Computed values

We ran GGA-PBEsol on a (001) slab of Ag3Al (C2/c, #15) (11.7-Å-thick slab) and found that its workfunction is 4.71 eV.